Hf2Zr2TaNb3Sn4 (C2) was studied in PET-OMat-S (machine-learned potential), where its E_f equals -0.3 eV per atom.

Within r2SCAN+SOC, a neutral Ti-on-Hf antisite in Hf3Zr3TiN8 (No. 166) (30-atom cell, from the pure elements) (remark: doubtful: it includes the strain energy of another functional's geometry) is found to have an energy of formation of 0.5 eV.

the (110) La2AsSb surface (No. 123) (18.9 Å film) was studied in TASK, where its E_vac − E_CBM equals 3.3 eV.

The (100) surface of SrMg2InSn (I4mm) (11.7 Å film) was studied in r²SCAN, where its specific surface energy equals 0.8 J/m2.

A neutral Se-on-Te antisite in CdZn2SeTe2 (No. 21) (24-atom cell, from the pure elements) was studied in PET-OMat-S+D3(BJ) (machine-learned potential), where its energy of formation equals -0.4 eV.

Ga incorporated on the Hg sublattice (3-fold site) in Cs2Hg3Sn2S8 (No. 2) (1 in 6) was studied in GGA-PBEsol, where its substitution energy E_sub equals -0.5 eV.

the (001) Cd3O2Cl2 surface (No. 14) (8.9 Å film) was studied in r²SCAN, where its specific surface energy equals 0.6 J/m2.

Within GGA-PBEsol, As incorporated on the O sublattice (next to 1 Ge) in Bi2Ge3O9 (No. 176) (1 in 18) is found to have a calculated energy gap between occupied and unoccupied states of 0.591 eV.

Within MS1, the (100) surface of Ruddlesden-Popper Ba2SnO4 (I4/mmm) (6.2 Å film) (remark: doubtful: it includes the strain energy of another functional's geometry) is found to have a specific surface energy of 0.9 J/m2.

Within r2SCAN+rVV10, a neutral missing Ni atom (site 1 of 4) in Sc3Ni7P4 (No. 12) (28-atom cell) is found to have a density of electronic states g(E) within roughly 0.4 eV on either side of the Fermi level of 0.573 states/eV per atom.

Within GGA-PBEsol, a neutral H interstitial in NaCaYF6 (P3) (27-atom cell) is found to have a cell spin magnetic moment of 1 μ_B.

Within vdW-DF-cx, the (110) AgZn4 surface (No. 12) (10.5 Å film) is found to have a workfunction of 4.4 eV.